| crystal | system | functional | remark | (+1/-1) charge transition level above the VBM of In0.5Ga0.5As [eV] |
|---|---|---|---|---|
| near-interface H interstitial at Al2O3 on In0.5Ga0.5As(110) | 0.2 Å into the amorphous Al2O3 from interface 2, the lower (110) face of In0.5Ga0.5As against Al2O3, bonded to 1 As at charge +1, bonded to 1 Al + 1 Ga at charge -1 | TASK | one site in one model; includes a wider rearrangement of the stack; the same calculation in HSE06 missed its lab check | 0.77 |